DFT results

Formula	Space group	System	Theory	Result
Mn2FeSn	F-43m	-	BLYP	density of electronic states g(E) within roughly 0.2 eV on either side of the Fermi level 0.825 states/eV per atom; Fermi-surface average of v_F 2.702 10⁵ m/s; electron spin polarization in an energy window around E_F -12.43 %; highest spin magnetic moment among all atomic sites 3.099 μ_B
MAX-phase V2GeC	-	-	r2SCAN+SOC	density of electronic states g(E) within roughly 0.2 eV on either side of the Fermi level 0.609 states/eV per atom
C15 Laves phase V2Ta	-	-	mBEEF	density of electronic states g(E) within roughly 0.2 eV on either side of the Fermi level 1.446 states/eV per atom
VO2	#225	-	SCAN+rVV10	density of electronic states g(E) within roughly 0.2 eV on either side of the Fermi level 0.632 states/eV per atom; Fermi-surface average of v_F 1.477 10⁵ m/s; electron spin polarization in an energy window around E_F 100 %; highest spin magnetic moment among all atomic sites 1.165 μ_B
Cr2Ti3	#166	cell parameters taken from Ti3Mo2	LDA	density of electronic states g(E) within roughly 0.2 eV on either side of the Fermi level 1.053 states/eV per atom
PdCuAsSe	P4/nmm	-	GGA-PBEsol	density of electronic states g(E) within roughly 0.2 eV on either side of the Fermi level 0.373 states/eV per atom
α-PtTi	-	-	LDA	density of electronic states g(E) within roughly 0.2 eV on either side of the Fermi level 1.036 states/eV per atom; Fermi-surface average of v_F 3.255 10⁵ m/s
Tl2Zn	#140	-	WC	density of electronic states g(E) within roughly 0.2 eV on either side of the Fermi level 0.435 states/eV per atom